DFT (r2SCAN) predicts that AlZnMg2 in Cm has an interband ε2 at 3 eV of 5.6 and an interband ε2 at 5 eV of 1.2.